Calculations on Ag1 Au1 Ca1 O2 [C2/c, No. 15] with r²SCAN yield an effective mass of electrons of 0.98 m_0.